First-principles data

A C atom (in C2H6Al; bonded to 3 H and Al) of reacted AlMe3 (split into C2H6Al (on Hf and O) and CH3 (on Hf)) on clean (001)-oriented monoclinic HfO$_{2}$ surface (coverage 0.95 per nm²) was studied in PBEsol ΔSCF on r²SCAN+rVV10 geometries (remark: not checked against measurements; the surface is metastable, as it has a lower form; other products may be lower), where its core-level C 1s binding-energy shift (relative to C bonded to 3 H and Al in gaseous AlMe3) equals -0.49 eV.
Within HSE06, wurtzite BeO with Zn on 8.33% of the cation sites (stress-free, one quasi-random Be44Zn4O48 cell, single domain) (remark: not checked against measurements) is found to have a piezoelectric constant e33 of 0.36 C/m², a piezoelectric constant e31 of -0.21 C/m², a piezoelectric constant e15 of -0.07 C/m² and a piezoelectric constant e31,f of a clamped film of -0.29 C/m².
the dissociation of adsorbed CHOH into adsorbed HCO and H on Mo(111) was studied in RPBE//rev-vdW-DF2 (remark: not checked against measurements), where its reaction energy (each species adsorbed separately) equals -0.84 eV.
The reaction O-H* + Hf(NMe2)4 → O-Hf(NMe2)3* + HNMe2 (Hf(NMe2)4 = tetrakis(dimethylamido)hafnium) at a full inhibitor layer of bis(dimethylamino)dimethylsilane (bound by SiMe2(NMe2)2 + H* → SiC4H12N* + C2H7N; 3.1 per nm²), less one molecule per cell, on amorphous Ta$_{2}$O$_{5}$ with 4.7 OH/nm² (1.27 nm² cell, gas at 10 Pa) was studied in transition-state theory on rev-vdW-DF2//r²SCAN+rVV10 (remark: not checked against measurements; from a constrained structure, not a true saddle; one patch of a glass that a learned potential made; the slab has a lower form; with estimated vibrations), where its Arrhenius activation energy of the reaction from the adsorbed state (250 °C) equals 0.43 eV, its log10 of the rate constant of the reaction from the adsorbed state in s⁻¹ (250 °C) equals 4.3, its log10 of the reverse rate constant in s⁻¹ (250 °C) equals 6.9 and its log10 of the reaction probability per collision (250 °C) equals -9.6.
Within PBEsol (partly with r²SCAN force constants) + T-matrix and Boltzmann transport, H replacing O (H$_{O}$) in monoclinic ZrO$_{2}$ (space group #14) (threefold O site, charge +1, no free-carrier scattering, 1e20 defects/cm³, averaged over directions) (remark: the same calculation in r2SCAN missed its lab check on dopants that give free carriers; the defect's scattering is probably a little low; the host's anharmonic force constants fit less well than usual) is found to have a reduction of the lattice thermal conductivity at 300 K of 5.7 % and an added thermal resistivity at 300 K of 5.6 m K/kW.
layered hexagonal GaN alloyed with Er (50% of the cation sublattice), flat layers imposed (stress-free, one quasi-random Ga24Er24N48 cell) was studied in r²SCAN+rVV10, where its mean Bader charge of Ga equals 1.60 e, its mean Bader charge of Er equals 1.92 e and its mean Bader charge of N equals -1.76 e.
The etch step (*Ge)2(*GeH)SiF + HF(g) → (*Ge)2SiF2 + *GeH2 (HF breaking the Si-Ge dimer bond) on Si0.5Ge0.5(100)-(2×1), with one H on each dimer atom (at a site where one Si atom starts bonded to F at 1.61, Ge at 2.38, Ge at 2.39, Ge at 2.45 Å, 1.22 nm² cell) was studied in rev-vdW-DF2//r²SCAN+rVV10 (remark: r2SCAN+rVV10 missed its lab check on barriers; one random arrangement of the alloy), where its activation barrier (from the adsorbed state) equals 1.24 eV, its transition-state energy (relative to the separated reactants) equals 0.97 eV and its reverse barrier equals 2.26 eV.
the (30-34)[1-210] symmetric tilt grain boundary in hcp Ru was studied in LAK + Landauer transport (remark: the same calculation in r2SCAN missed its lab check), where its specific resistance equals 0.448 fΩ m², its mean electron reflection probability equals 43.0 % and its Landauer conductance per area equals 0.9597 ×10¹⁵ S/m².
A substitutional B atom paired with a Mn interstitial defect (B$_{Si}$–Mn$_{i}$) in Si (charge 0, spin 2, about Cs symmetry, nucleus: Si with 4 Si at 2.35 to 2.42 Å and 1 Mn at 2.81 Å, 2.81 Å from the atom with the most spin, mean of 2 alike) was studied in HSE06 (remark: the isotropic part lacks core polarization), where its principal ²⁹Si hyperfine value (smallest in size) equals -3.83 MHz, its principal ²⁹Si hyperfine value (middle in size) equals -4.85 MHz and its principal ²⁹Si hyperfine value (largest in size) equals -5.74 MHz.
Within HSE06, substitutional defect Fe_Se in an unsupported 2H-MoSe$_{2}$ sheet one monolayer thick (remark: a hybrid suits the metal reservoir poorly; not checked against measurements) is found to have a formation energy when neutral (from bcc Fe and solid Se) of 3.21 eV.
the Cr adatom defect in free-standing monolayer MoTe$_{2}$ (2H phase) was studied in rev-vdW-DF2 (remark: the same atoms are lower as another defect; not checked against measurements), where its formation energy when neutral (from bcc Cr) equals 3.23 eV.
An In atom (with a share of the trapped electrons; neighbours O at 2.15, 2.19, 2.27 and 2.31 Å; nearest metal In at 2.78 Å; 1.77 Å from the defect) at an O vacancy holding one H (charge -1; as H on metal; the missing O was bonded to 3 In; nearest metals In at 1.8 Å, In at 2.0 Å, In at 2.5 Å, Zn at 2.6 Å and In at 3.6 Å) in amorphous In-Ga-Zn oxide (In:Ga:Zn = 3:1:1) was studied in LAK on r²SCAN geometries (remark: such values missed their lab check, which had only other elements; a learned potential made the glass; metals trap two of the electrons, and in HSE06 such forms are almost never as stable as charge +1), where its quadrupole coupling C_Q of ¹¹⁵In equals -225 MHz and its field-gradient asymmetry η equals 0.57.
Within B2GP-PLYP-D3(BJ)//ωB97X-D3(BJ), gaseous IrBr4 (name: iridium tetrabromide) (remark: a ground state's spin is unsure) is found to have an electronic energy of the quartet relative to the doublet of 0.13 eV.
Ti(N(CH3)2)2Cl adsorbed on Al-terminated Al3Ti(110) was studied in optB88-vdW//rev-vdW-DF2 (remark: the same calculation in rev-vdW-DF2 missed its lab check), where its formation energy (against Ti(s), CH4(g), NH3(g), HCl(g) and H2(g)) equals -0.85 eV.
Within r²SCAN+rVV10//rev-vdW-DF2, O$_{2}$(ads) → 2 O(ads) on Cu(111) (remark: the same calculation in rev-vdW-DF2 missed its lab check) is found to have an activation barrier from the adsorbed reactant of 0.12 eV and an energy of the transition state relative to the gas-phase reactant of -1.04 eV.
Within HSE06, polar orthorhombic (Pca21) Hf0.5Zr0.5O2 with Bi on 18.8% of the cation sites and compensating vacancies on 4.69% of the O sites (stress-free, one quasi-random Hf13Zr13Bi6O61 cell) is found to have a mean static permittivity (at fixed strain) of 28.7, a static permittivity along the long axis a (at fixed strain) of 26.4, a static permittivity along b (at fixed strain) of 29.6 and a static permittivity along the polar axis c (at fixed strain) of 30.0.
Within r²SCAN, Al-Zr divacancy in ZrAl$_{3}$ (space group #221) (remark: not checked against measurements) is found to have a binding energy (positive if they attract) (Al vacancy and Zr vacancy) of -0.02 eV.
Within r²SCAN+rVV10, (CH3)3SiCl adsorbed on the clean GaN(10$\bar{1}$0) surface (coverage 1.01 per nm², intact) (remark: at best metastable, as a reacted form is lower in r2SCAN+rVV10) is found to have a net Bader charge on the adsorbate of 0.05 e and a vacuum level shift on adsorption of -1.11 eV.
Within harmonic transition-state theory on RPBE//rev-vdW-DF2, the reaction Al(C2H5)3* → Al(C2H5)2* + C2H5* on Al/Ni-terminated NiAl(110) precovered with 5.3 C2H5 per nm² (0.94 nm² cell) (remark: counts from the reactant's rearranged layer; the top may be too high, as its layer is in a higher form than the reactant's; may be too fast, as any rise to the separated fragments isn't counted) is found to have a log10 of the reaction probability per collision from the gas (300 °C, if the layer doesn't block it) of -44.5.
Within HISS, an N dangling bond (backed by two Si) with O in place of the N near the interface of Si3N4 on Si(001) (0.6 Å into the amorphous Si3N4 from interface 2) (remark: one site in one model; not checked against measurements) is found to have a passivation reaction energy (negative if exothermic) exchanging atoms with O2 molecules and N2 molecules (Fermi level at mid-gap of Si) of -4.13 eV.
Within r²SCAN ΔSCF on r²SCAN+rVV10 geometries, a Ge atom (in ClGe; bonded to Cl, and to 2 Ru of the surface) of reacted GeCl4 (split into ClGe (on Ru) and 3 × Cl (on Al and Ru)) on bare RuAl(110) (coverage 1.00 per nm²) (remark: not checked against measurements; a 3p hole stands in for the 3d one; other products may be lower) is found to have a core-level Ge 3d5/2 binding-energy shift (relative to Ge bonded to 4 Cl in gaseous GeCl4, after adding the adsorbate-free surface's work function) of -5.42 eV, an initial-state part of the Ge 3d5/2 shift (relative to Ge bonded to 4 Cl in gaseous GeCl4, after adding the adsorbate-free surface's work function) of -2.21 eV and a final-state (screening) part of the Ge 3d5/2 shift (relative to Ge bonded to 4 Cl in gaseous GeCl4, after adding the adsorbate-free surface's work function) of -3.21 eV.
antipolar orthorhombic (Pbca) HfO2 with uncompensated vacancies on 3.12% of the O sites (stress-free, Hf32O62 cell) was studied in LDA (remark: not checked against measurements), where its energy relative to the polar Pca21 phase equals -20.2 meV per formula unit.
Within ωB97M-V/SMD//B3LYP-D4, the aqueous cleavage of the Si-O bond of SiH2(SiH3)-OH (a cluster model of silicon) by HF2⁻ (3 further explicit waters, etchant at 1 mol/L, associative path) (remark: this method missed its lab check) is found to have an electronic energy of the reactant complex relative to the separated reactants of -33.9 kJ/mol, an electronic energy of the first transition state relative to the separated reactants (Si-F forms) of -9.0 kJ/mol, an electronic energy of the intermediate relative to the separated reactants (adduct) of -29.6 kJ/mol, an electronic energy of the second transition state relative to the separated reactants (Si-O breaks and 2 H transfers) of -9.5 kJ/mol and an electronic energy of the product complex relative to the separated reactants of -70.1 kJ/mol.
Within harmonic transition-state theory on optB88-vdW//rev-vdW-DF2, the reaction CH3NH* → CH2NH* + H* on Al/Co-terminated CoAl(110) (remark: the same calculation in rev-vdW-DF2 missed its lab check on barriers) is found to have a log10 of the forward rate constant in s⁻¹ (200 °C) of 8.0, a log10 of the forward rate constant in s⁻¹ (300 °C) of 8.8, a log10 of the forward rate constant in s⁻¹ (400 °C) of 9.4 and a log10 of the backward rate constant in s⁻¹ (300 °C, per site at unit coverages) of 3.9.